Calculated properties

Q: What does HSE06 on r2SCAN geometries give for an O atom (bonded to 1 In and 3 Ga; 3.34 Å from the defect) at an O vacancy (charge +2; the missing O was bonded to 3 In; nearest metals In at 1.8 Å, In at 2.1 Å, In at 2.5 Å, In at 3.3 Å and Ga at 3.3 Å) in amorphous In-Ga oxide (In:Ga = 2:1) (remark: such values missed their lab check; a learned potential made the glass; includes a lasting rearrangement of the glass)?
A: The ¹⁷O C_Q is 2.61 MHz.

Q: What does LAK on r2SCAN geometries give for B-doped GaAs (F-43m, 3.4×10²⁰ cm⁻³, 1.56% of Ga sites substituted) (periodic array of neutral dopants, at the undoped r2SCAN lattice, no spin-orbit coupling) (remark: not checked against measurements)?
A: The host-band free-carrier count per dopant is 0.00.

Q: What does HSE06-D3(BJ)//r2SCAN+rVV10 give for the reaction AsH2C(CH3)3(g) + CH3* → AsHC(CH3)3* + CH4(g) (exchange with a surface group; the molecule's H atom bonds to the surface group's C atom, and the rest of the molecule stays on the surface) at a surface In atom at the trench's edge on otherwise clean InAs(001)-β2(2×4) (a neighbouring As bears H, 2.96 nm² cell) (remark: not checked against measurements)?
A: The ΔE‡ (from the adsorbed state) is 1.41 eV, the relative energy of the transition state (zero = separated reactants) is 0.18 eV and the reverse barrier from the adsorbed products is 1.39 eV.

Q: What does r2SCAN meta-GGA give for an extra W atom in organosilicate glass (SiCOH) with CH2 as a quarter of its bridges (charge 0, mean over cells) (remark: not checked against measurements; the glass is a bond-switching model; an electronic state is unsure; a saddle is unconfirmed; a lower path may be missing)?
A: The activation barrier for moving 10 Å from the ground-state site is 3.79 eV.

Q: What does DD-r2SCAN give for barium replacing hafnium next to an interstitial hydrogen atom in monoclinic hafnium(IV) oxide (net spin 1 μB at charge 0 and 0 μB at charge -1, in a metastable form at charge -1) (remark: one charge is never the lowest (negative U); the host also self-traps holes; such values missed their lab check)?
A: The vertical emission energy for radiative capture of a hole by the defect in charge state -1 is 0.53 eV and the vertical photoionization energy for hole emission from charge state 0 is 3.55 eV.

Task: estimate the r2SCAN meta-GGA result for Mo migration by the vacancy mechanism in IrSi (Pnma) (on Ir's site, paired with a vacancy of Ir, axes b < a < c) (remark: this method missed its lab check; an upper bound).
Answer: Q at fixed vacancy concentration 2.69 eV

Task: estimate the HISS result for near-interfacial O_i defect in an a-HfO2/a-Al2O3 stack (5.5 Å into the amorphous Al2O3 from interface 1, bonded to 1 Al + 1 O at charge +1, bonded to 3 Al at charge -2) (remark: one site in one model; not converged with the cell's size; the same calculation in HSE06 missed its lab check).
Answer: ε(0/-2) − E_VBM, a-HfO2 2.22 eV

Q: What does G0W0@ωB97X-D3(BJ)//ωB97X-D3(BJ) give for gaseous SnCl3(OEt) (name: trichloro(ethoxo)tin) (remark: not checked against measurements)?
A: The IE of occupied level 8, numbered from the top with degenerate levels merged is 14.1 eV, the IE of occupied level 9, numbered from the top with degenerate levels merged is 15.0 eV, the IE of occupied level 10, numbered from the top with degenerate levels merged is 16.1 eV, the IE of occupied level 11, numbered from the top with degenerate levels merged is 16.5 eV, the IE of occupied level 12, numbered from the top with degenerate levels merged is 17.6 eV and the IE of occupied level 13, numbered from the top with degenerate levels merged is 21.0 eV.